Simulation summary

Crystal, System, Theory, Remark, Result
reaction AlH(Cp)* → Al(Cp)* + H* on Al-terminated D023-ZrAl3(110), -, harmonic transition-state theory on RPBE//rev-vdW-DF2, -, "log₁₀ of the forward rate constant k_f (s⁻¹) at 200 °C 12.1; log₁₀ of the forward rate constant k_f (s⁻¹) at 300 °C 12.3; log₁₀ of the forward rate constant k_f (s⁻¹) at 400 °C 12.4; log10 of the reverse rate coefficient in s⁻¹ per surface site at 300 °C, for unit coverages of the reacting species 11.3"
reaction Co(iPr-amd)2* + H* → Co(iPr-amd)* + HiPr-amd* on Co/Si-terminated CoSi(100) precovered with 10.2 H per nm², "1.56 nm² cell, HiPr-amd: N,N'-diisopropylacetamidine, iPr-amd: N,N'-diisopropylacetamidinate", harmonic transition-state theory on rev-vdW-DF2, "this method missed its lab check on clean surfaces' barriers; close to its periodic image, so may depend on the cell's size; the barrier may be far too high, as the path may not begin at the reactant's lowest pose; may be too fast, as any rise to the separated fragments isn't counted", log10 of the forward reaction rate per site in s⁻¹ at unit coverages and 200 °C -1.5; log10 of the forward reaction rate per site in s⁻¹ at unit coverages and 300 °C 1.2; log10 of the forward reaction rate per site in s⁻¹ at unit coverages and 400 °C 3.1
dissociation of Mo(HBr)(NH)Br* into Mo(NH)Br* and HBr* on Mo/N-terminated β-Mo2N(001), -, harmonic transition-state theory on r2SCAN+rVV10//rev-vdW-DF2, the same calculation in rev-vdW-DF2 missed its lab check on barriers; the program warned about an electronic state, log₁₀ of the forward rate constant k_f (s⁻¹) at 200 °C 5.8; log₁₀ of the forward rate constant k_f (s⁻¹) at 300 °C 6.9; log₁₀ of the forward rate constant k_f (s⁻¹) at 400 °C 7.8
"Si2Cl6* dissociation to 2 SiCl3* on the Si termination of NiSi2(111), precovered with 7.8 Cl per nm²", cell cross-section 1.15 nm^2, harmonic transition-state theory on RPBE//rev-vdW-DF2, "only an estimate, as no saddle converged; may be too fast, as any rise to the separated fragments isn't counted; the reactant is unbound in this method, so this means little", log₁₀ of the forward rate constant k_f (s⁻¹) at 200 °C -13.4; log₁₀ of the forward rate constant k_f (s⁻¹) at 300 °C -8.6; log₁₀ of the forward rate constant k_f (s⁻¹) at 400 °C -5.2
the reaction Rh(cod)(Cp)* → Rh(cyclo[CCH2CH2CHCHCH2CH2CH])(Cp)* + H* on Rh(211) precovered with 7.9 NH per nm², "1.78 nm² cell, cod: 1,5-cyclooctadiene", harmonic transition-state theory on rev-vdW-DF2, "this method missed its lab check on clean surfaces' barriers; may be too fast, as any rise to the separated fragments isn't counted", "log₁₀ of the forward rate constant k_f (s⁻¹) at 200 °C -0.7; log₁₀ of the forward rate constant k_f (s⁻¹) at 300 °C 1.6; log₁₀ of the forward rate constant k_f (s⁻¹) at 400 °C 3.2; log10 of the probability of reaction per impinging gas molecule at 300 °C, provided the layer does not block it -7.9"
reaction Hf(NH2)CpCl2* → Hf(NH2)Cl2* + (Cp)* on Hf/N-terminated HfN(100), -, harmonic transition-state theory on rev-vdW-DF2, "this method missed its lab check on barriers; close to its periodic image, so may depend on the cell's size", "log₁₀ of the forward rate constant k_f (s⁻¹) at 200 °C 5.5; log₁₀ of the forward rate constant k_f (s⁻¹) at 300 °C 7.0; log₁₀ of the forward rate constant k_f (s⁻¹) at 400 °C 8.1; log10 of the reverse rate coefficient in s⁻¹ per surface site at 300 °C, for unit coverages of the reacting species 10.1"
Ta(CH3)3(NH)Cl2* → Ta(CH3)2(NH)Cl2* + CH3* on the N-terminated ε-TaN(10-11) surface, -, harmonic transition-state theory on rev-vdW-DF2, this method missed its lab check on barriers, "log₁₀ of the forward rate constant k_f (s⁻¹) at 200 °C 11.4; log₁₀ of the forward rate constant k_f (s⁻¹) at 300 °C 11.5; log₁₀ of the forward rate constant k_f (s⁻¹) at 400 °C 11.7; log10 of the reverse rate coefficient in s⁻¹ per surface site at 300 °C, for unit coverages of the reacting species -5.0"
reaction Ti(CH3)Cl3* + H* → Ti(CH3)Cl2* + HCl* on Si/Ti-terminated C54-TiSi2(131) (axes a < b < c), -, harmonic transition-state theory on r2SCAN+rVV10//rev-vdW-DF2, "the same calculation in rev-vdW-DF2 missed its lab check on barriers; the path's real top is probably higher; probably too high; only an estimate, as no saddle converged; a reactant or product has no intact minimum", log10 of the forward reaction rate per site in s⁻¹ at unit coverages and 200 °C -8.6; log10 of the forward reaction rate per site in s⁻¹ at unit coverages and 300 °C -4.5; log10 of the forward reaction rate per site in s⁻¹ at unit coverages and 400 °C -1.6